First-principles data

1. Ta$_5$Ti$_3$Bi$_3$Ca$_5$O$_{28}$ (space group P1): r2SCAN net magnetization 0.0 μ_B/atom
2. PtCo$_3$ (space group Pm$\bar{3}$m): r2SCAN net magnetization 1.6 μ_B/atom
3. SnBr2 (space group P-3m1): r2SCAN net magnetization 0.0 μ_B/atom
4. Ge4MoO11 (space group P-1): PBEsol net magnetization 0.0 μ_B/atom
5. In3Te (space group Im-3m): r²SCAN+rVV10 net magnetization 0.0 μ_B/atom
6. Al$_2$HgTe$_4$ (space group Pc): r²SCAN+rVV10 net magnetization 0.0 μ_B/atom
7. BiInNa$_2$ (space group Fm$\bar{3}$m): r²SCAN+rVV10 net magnetization 0.0 μ_B/atom
8. InCdPS (space group Pmn2$_1$): r2SCAN net magnetization 0.0 μ_B/atom
9. La$_3$Si$_6$N$_{11}$ (space group P4bm): r2SCAN net magnetization 0.0 μ_B/atom
10. CuBF$_5$ (space group P4/n): r²SCAN+U+rVV10 net magnetization 0.0 μ_B/atom
11. Mg$_2$Ga$_2$C$_5$N$_{10}$ (space group C2/c): r²SCANh net magnetization 0.0 μ_B/atom
12. YWB4 (space group Pbam): r2SCAN net magnetization 0.0 μ_B/atom
13. AgAsS$_2$ (space group Cc): r²SCAN+rVV10 net magnetization 0.0 μ_B/atom
14. AcSeS (space group Pnma): r2SCAN net magnetization 0.0 μ_B/atom
15. Ti$_2$YSrO$_6$ (space group Pc): r²SCAN+U net magnetization 0.1 μ_B/atom
16. Pd$_5$Mg$_3$Li$_{13}$Ge$_5$Te$_3$ (space group R3m): r²SCAN+rVV10 net magnetization 0.0 μ_B/atom
17. GaPr$_4$La$_2$Li$_2$ (space group I4/mmm): r2SCAN (remark: 4f moments left out) net magnetization 0.0 μ_B/atom
18. Ta$_3$Ti$_4$N$_8$ (space group P4$_3$32): r2SCAN net magnetization 0.0 μ_B/atom
19. Al$_3$Cu$_2$Mn$_2$Cr$_3$Si$_8$ (space group P4/mmm): r2SCAN net magnetization 0.0 μ_B/atom
20. LiGa6Si (space group R-3m): r²SCAN+rVV10 net magnetization 0.0 μ_B/atom
21. Au$_3$Fe$_4$CuO$_8$ (space group R$\bar{3}$m): r²SCAN+U (remark: the magnetic order is undecided) net magnetization 0.6 μ_B/atom
22. perovskite-type RbNbO3 (space group Amm2): r2SCAN net magnetization 0.0 μ_B/atom
23. Bi$_2$InK$_3$ (space group Ibam): r²SCAN+rVV10 net magnetization 0.0 μ_B/atom
24. PbP (space group Fm-3m): r2SCAN net magnetization 0.0 μ_B/atom
25. GaNb$_6$Ge (space group Pm$\bar{3}$): r2SCAN net magnetization 0.0 μ_B/atom
26. Zn$_2$AsI (space group Pna2$_1$): r²SCAN+rVV10 net magnetization 0.0 μ_B/atom
27. Mn$_2$HgSrBa$_3$O$_9$ (space group P321): r²SCAN+U net magnetization 0.0 μ_B/atom
28. Sc$_3$Y (space group Cmcm): PBEsol net magnetization 0.0 μ_B/atom
29. Sn$_4$BiPTe$_4$ (space group R3m): r2SCAN net magnetization 0.0 μ_B/atom
30. MoTiK$_2$O$_6$ (space group I4mm): r2SCAN net magnetization 0.0 μ_B/atom
31. IrBiTe$_6$ (space group R$\bar{3}$): r2SCAN net magnetization 0.0 μ_B/atom
32. HfB (hafnium monoboride) (space group I4$_1$/amd): r2SCAN net magnetization 0.0 μ_B/atom